r2SCAN+rVV10 gives GdCoZnGa3 [No. 63] a cell volume per atom of 16.5 Å³/atom.
r²SCAN predicts that Zr2TeBr6 [No. 12] has a cell volume per atom of 34.9 Å³/atom.
r²SCAN gives LaNiRuP2 [No. 119] a cell volume per atom of 17.1 Å³/atom.
r²SCAN predicts that C15 CaIr2 [No. 227] has a cell volume per atom of 17.8 Å³/atom.